According to GGA-PBEsol, ordered Cd$_{0.5}$Mg$_{0.5}$Se$_{0.25}$Te$_{0.75}$ (space group R3m) has a compression modulus of 40 GPa.

According to GW (G0W0@r2SCAN), In$_3$Ca$_3$S$_3$I$_2$Cl (space group Cm) has a theoretical band gap of 3.12 eV.

According to HSE, FeInCaF$_6$ (space group P312) has an E$_{form}$ of -2.90 eV/atom.

According to GGA-PBEsol, ordered InBr$_{0.75}$Cl$_{0.25}$ (space group Cm) has a compression modulus of 21 GPa.

At the HSE level, W$_3$Nb (space group P4/mmm) shows a theoretical band gap of 0.00 eV.

At the GGA-PBEsol level, InCu$_2$Mg (space group P4/mmm) shows a volume per atom of 15.6 A^3/atom.

At the r2SCAN+D3(BJ)-ATM level, SnCdSiO$_5$ (space group C2/c) (remark: without LO-TO splitting) shows a highest-frequency Γ mode without LO–TO splitting of 963 cm^-1.

At the DFT-LDA level, BaSiF$_6$ (space group Fm$\bar{3}$m) shows a polycrystalline Poisson's ratio ν (Hill average) of 0.351.

According to GGA-PBEsol, Sr2NiO2F2 (space group I4/mmm) has a theoretical band gap of 0.00 eV.

At the r²SCAN level, PtPdCd$_2$H$_8$ (space group C2/m) shows a volume per atom of 10.0 A^3/atom.

According to optB88-vdW, HfWN2 (space group P-6m2) has a D(E) averaged from about 0.2 eV below to about 0.2 eV above E$_F$ of 0.405 states/eV per atom and an average Fermi velocity of 5.988 10⁵ m/s.

At the DFT-LDA level, BiBaO$_2$Cl (space group Cmcm) shows a volume per atom of 20.5 A^3/atom.

According to HSEsol+SOC, Cs$_2$GeP$_2$ (space group Ibam) (under biaxial strain of -1.2% in the (100) plane) (remark: without LO-TO splitting) has a highest-frequency Γ mode without LO–TO splitting of 380 cm^-1.

According to HSE06+D3(BJ), ordered WS$_{1.5}$Te$_{0.5}$ (space group P1) has a volume per atom of 18.5 A^3/atom.

According to PET-OMAD-S (machine-learned potential), Zn$_3$Mg$_4$O$_7$ (space group I4/mmm) has a compression modulus of 172 GPa.

According to TM, ordered Cd$_{0.25}$Hg$_{0.25}$Zn$_{0.5}$Se (space group P3m1) (at the lattice parameters of CdHgZn$_2$S$_4$) (remark: doubtful: the cell isn't fully relaxed) has a theoretical smallest valence-to-conduction band gap at the same k-point of 0.650 eV.

According to PBEsol+DMFT, TaTiSi (space group P4/nmm) has a largest long-lived d-shell local moment in the paramagnetic state of 0.102 Bohr magnetons, a max. d-shell μ$_{inst}$ of 1.630 Bohr magnetons and a QP mass enhancement of 1.118.

At the PET-OMAD-S+D3(BJ) (machine-learned potential) level, CdCa$_2$IBr$_5$ (space group Cm) (uniaxial strain ε = +2.4% along [010]) (remark: without LO-TO splitting) shows a highest-frequency Γ mode without LO–TO splitting of 235 cm^-1.

At the DFT-LDA level, CsAsSTe (space group R3m) (remark: doubtful) shows a hole conductivity effective mass (directional harmonic mean) of 0.456 m₀.

According to GGA-PBEsol, TaNbO2I4 (space group Cm) (remark: doubtful: it includes the strain energy of another functional's geometry) has a mixing energy relative to TaOI$_2$ and NbOI$_2$ in the C2/m structure of -2.456 meV per atom.

According to WC, SnLi$_2$MgSe$_3$Te (space group Cm) has a theoretical smallest valence-to-conduction band gap at the same k-point of 1.096 eV.

According to PET-OMAD-S (machine-learned potential), Ag$_2$CaTe$_2$ (space group P$\bar{3}$m1) has a compression modulus of 48 GPa.

According to WC, ordered Mg$_{0.25}$Zn$_{0.75}$S$_{0.5}$Te$_{0.5}$ (space group C2) (uniaxial strain ε = +1.6% along [100]) has a theoretical band gap of 1.50 eV.

At the MACE-MPA-0 (machine-learned potential) level, ordered Cd$_{0.5}$Zn$_{0.5}$S$_{0.75}$Te$_{0.25}$ (space group R3m) shows a frequency of the lowest Γ-point optical mode (negative values denote imaginary frequencies) of 26.82 cm^-1.

According to DFT-LDA, ordered Sn$_{0.25}$Ge$_{0.5}$Si$_{0.25}$O$_2$ (space group Immm) has an average electron effective mass of 0.27 m₀.

At the GFN1-xTB (tight binding) level, ordered Ge$_{0.4}$Sn$_{0.6}$ (space group R3m) shows a frequency of the lowest Γ-point optical mode (negative values denote imaginary frequencies) of 20.22 cm^-1.

At the SevenNet-0 (machine-learned potential) level, MgHfIr2 (space group Fm-3m) (remark: without LO-TO splitting) shows a highest-frequency Γ mode without LO–TO splitting of 251 cm^-1.

According to GGA-PBEsol, Al$_4$Co$_5$Ge (space group P4/mmm) has a D(E) averaged from about 0.2 eV below to about 0.2 eV above E$_F$ of 0.521 states/eV per atom, a spin polarization around the Fermi energy of 26.70 %, a Voigt–Reuss–Hill shear modulus of 97.25 GPa, a VRH-averaged elastic modulus E of 249.7 GPa, a single-crystal elastic constant C11 of 289.4 GPa and a single-crystal elastic constant C12 of 142.3 GPa.

According to MACE-MPA-0+D3(BJ) (machine-learned potential), In$_3$TlH$_4$Se$_4$ (space group P1) has an E$_{form}$ of -0.30 eV/atom.

At the SevenNet-0 (machine-learned potential) level, Cu$_2$HfY (space group P4/mmm) shows an E$_{form}$ of -0.19 eV/atom.

At the MACE-MPA-0 (machine-learned potential) level, Al$_4$NP$_2$As (space group Cm) shows an E$_{form}$ of -0.65 eV/atom.

At the GGA-PBEsol level, Al$_2$Si$_2$O$_7$ (space group C2/m) shows a compression modulus of 201 GPa.